Computed values

gas-phase reaction LaCl2I → LaCl2 + I
functional: ωB97M(2)//PBE0-D3(BJ)
remark: not checked against measurements
bond dissociation enthalpy at 298 K: 377.0 kJ/mol

the gas-phase oxidative addition IrCl3 + HCl → IrHCl4
functional: transition-state theory with Eckart tunneling on PBE0-D3(BJ)//ωB97X-D3(BJ)
remark: the same calculation in ωB97M-V missed its lab check on rates; may be far slower at low pressure; strong spin-orbit coupling is left out
log10 of the rate constant in cm³ molecule⁻¹ s⁻¹ (100 °C, high-pressure limit): -11.9
log10 of the rate constant in cm³ molecule⁻¹ s⁻¹ (200 °C, high-pressure limit): -12.2
log10 of the rate constant in cm³ molecule⁻¹ s⁻¹ (300 °C, high-pressure limit): -12.3
log10 of the rate constant in cm³ molecule⁻¹ s⁻¹ (400 °C, high-pressure limit): -12.4